Calculated properties

rVV10 gives WMo2O8 in P-3m1 (-3% biaxial strain in the (0001) plane) a volume of 15.5 Å³/atom.
r2SCAN+D3(BJ) gives Na2HOBr in P21/m a static permittivity of 6.2.